First-principles data

With r2SCAN meta-GGA, we obtain for TlSc(SO₄)₂ (space group P3̄m1) (remark: has imaginary modes) a most negative vibrational frequency of the lattice of -83 1/cm and a largest phonon frequency in the Brillouin zone of 1283 1/cm. With r2SCAN+U+rVV10, we obtain for CuMn₃O₈ (space group R3̄m) (remark: has imaginary modes) a most negative vibrational frequency of the lattice of -220 1/cm. With r2SCAN meta-GGA, we obtain for Y₄Rh₉Si₅ (space group R3̄m) (remark: has imaginary modes) a most negative vibrational frequency of the lattice of -53 1/cm and a largest phonon frequency in the Brillouin zone of 459 1/cm. With r2SCAN+U, we obtain for Sr₂La₂CoFeO₈ (space group Pm) (remark: has imaginary modes) a most negative vibrational frequency of the lattice of -41 1/cm, a largest phonon frequency in the Brillouin zone of 720 1/cm and a frequency of the uppermost LO branch as q → 0 of 687 1/cm. With r2SCAN meta-GGA, we obtain for Ni2In-type barium fluoride (remark: has imaginary modes) a most negative vibrational frequency of the lattice of -109 1/cm, a largest phonon frequency in the Brillouin zone of 404 1/cm and a frequency of the uppermost LO branch as q → 0 of 404 1/cm. In experiments on BaF2 (fluorite, Fm-3m), the zone-centre LO phonon is 326 cm⁻¹ (298 K). With r2SCAN meta-GGA, we obtain for Ba₄TiRu₃O₁₂ (space group R3̄m) (remark: has imaginary modes) a most negative vibrational frequency of the lattice of -82 1/cm and a largest phonon frequency in the Brillouin zone of 749 1/cm. Calculations on SnNbF₆ (space group C2/m) with r2SCAN meta-GGA (remark: has imaginary modes) yield a most negative vibrational frequency of the lattice of -257 1/cm, a largest phonon frequency in the Brillouin zone of 616 1/cm and a frequency of the uppermost LO branch as q → 0 of 609 1/cm. With r2SCAN meta-GGA, we obtain for AgZn₂F₆ (space group P4₂/mnm) (remark: has imaginary modes) a most negative vibrational frequency of the lattice of -87 1/cm and a largest phonon frequency in the Brillouin zone of 515 1/cm. Calculations on barium hexafluoropalladate (BaPdF₆) (space group R3̄) with r2SCAN meta-GGA (remark: has imaginary modes) yield a most negative vibrational frequency of the lattice of -50 1/cm, a largest phonon frequency in the Brillouin zone of 654 1/cm and a frequency of the uppermost LO branch as q → 0 of 652 1/cm. With r2SCAN meta-GGA, we obtain for Bi₃(O₂)(PO₄)₃ (space group C2) (remark: has imaginary modes) a most negative vibrational frequency of the lattice of -50 1/cm and a largest phonon frequency in the Brillouin zone of 1601 1/cm. With r2SCAN meta-GGA, we obtain for dugganite-type Pb₃Zn₃V₂TeO₁₄ (remark: has imaginary modes) a most negative vibrational frequency of the lattice of -14 1/cm, a largest phonon frequency in the Brillouin zone of 907 1/cm and a frequency of the uppermost LO branch as q → 0 of 900 1/cm. With r2SCAN meta-GGA, we obtain for AgSeF₅ (space group Cc) (remark: has imaginary modes) a most negative vibrational frequency of the lattice of -14 1/cm, a largest phonon frequency in the Brillouin zone of 686 1/cm and a frequency of the uppermost LO branch as q → 0 of 686 1/cm.